DFT results

According to r2SCAN meta-GGA, ordered In$_{1.5}$Al$_{0.5}$NAs (C2) has a lowest zone-center optical phonon frequency (negative if imaginary) of 76.06 1/cm.